| Crystal | Space group | Functional | Result |
|---|---|---|---|
| magnesium iron oxide (MgFeO₃) | R3̄, #148 | HSE06 hybrid DFT | theoretical band gap 1.69 eV |
| lanthanum ruthenium boride (LaRu₂B₂) | Fddd, #70 | r2SCAN meta-GGA | interband ε2 (3 eV) 16; interband ε2 (5 eV) 7.8 |
| strontium rhodium gallium boride (SrRh₂Ga₂B) | P4/mmm, #123 | r2SCAN meta-GGA | reflectance (450 nm) 43 %; reflectance (550 nm) 40 %; reflectance (633 nm) 39 %; reflectance (650 nm) 43 % |
| Sr-Pd-In-Bi compound Sr₂Pd₄InBi₃ | P4̄m2, #115 | r2SCAN+rVV10 | width of hyperbolic range 0.00 eV; mean interband ε2 from 800 to 2500 nm 33 |
| Ce-Ir compound CeIr₅ | P6/mmm, #191 | r2SCAN meta-GGA | energy of formation -0.38 eV per atom |
| FeI₂Br | Imm2, #44 | r2SCAN+U+rVV10 | field gradient Vzz (Fe) 1.67 ×10²¹ V/m²; field gradient's asymmetry (Fe) 0.24; field gradient Vzz (I) -37.3 ×10²¹ V/m²; field gradient's asymmetry (I) 0.16; quadrupole coupling size (I) 620 MHz; highest NQR line (I) 185 MHz |
| molybdenum cobalt boride (Mo₂CoB₂) | P4/mbm, #127 | r2SCAN meta-GGA | net moment 0.00 μB per atom |
| Pd-Pt-Cu compound Pd₂PtCu₅ | I4/mmm, #139 | r2SCAN meta-GGA | plasma frequency 5.81 eV; rms Fermi velocity 8.57 ×10⁵ m/s; resistivity times mean free path 12.9 ×10⁻¹⁶ Ω m²; lowest plasma frequency 5.69 eV; highest plasma frequency 6.04 eV; resistivity times mean free path along best axis 12.1 ×10⁻¹⁶ Ω m² |
| protactinium ruthenium hydride (PaRu₃H) | Pm3̄m, #221 | r2SCAN meta-GGA | field gradient Vzz (Pa) 0.00 ×10²¹ V/m²; field gradient Vzz (Ru) -5.52 ×10²¹ V/m²; field gradient's asymmetry (Ru) 0.00; quadrupole coupling size (Ru) 61.4 MHz; highest NQR line (Ru) 18.4 MHz; field gradient Vzz (H) 0.00 ×10²¹ V/m² |
| Ca-Hg compound Ca₅Hg₃ | I4/mcm, #140 | r2SCAN meta-GGA | resistivity times mean free path along worst axis 25.5 ×10⁻¹⁶ Ω m² |
| Mg-V-Ir compound MgV₂Ir₃ | P4/mmm, #123 | r2SCAN meta-GGA | mean Bader charge (Mg) 1.60 e; mean Bader charge (V) 1.29 e; mean Bader charge (Ir) -1.39 e |
| tetragonal Mn₂Sb | - | r2SCAN meta-GGA | field gradient Vzz (Sb) -1.38 ×10²¹ V/m²; field gradient's asymmetry (Sb) 0.00; quadrupole coupling size (Sb) 18.1 MHz; highest NQR line (Sb) 5.44 MHz |